Calculated properties

At the GGA-PBE level, hexagonal titanium diboride shows a DOS within ~0.2 eV of EF of 0.132 states/eV per atom, a Drude plasma frequency for light polarized along c of 3.364 eV, a directionally averaged resistivity–mean free path product of 23.31 10⁻¹⁶ Ω m², a ρλ perpendicular to the c-axis of 21.28 10⁻¹⁶ Ω m² and a ρλ product along [001] of 28.81 10⁻¹⁶ Ω m².